Formula  Space group  Method  Total magnetic moment per atom [μB per atom]
Heusler GaTaRu₂  Fm3̄m  r2SCAN+rVV10  0.00